Q: What does PBEsol give for the point defect Se_As in cubic AlAs (in the q = +1 charge state)?
A: The radial distance R of the 4 nearest Al atoms from Se is 2.55 angstrom and the Se–Al bond-stretching stiffness for each of the 4 Al atoms closest to Se is 3.0 eV/Å².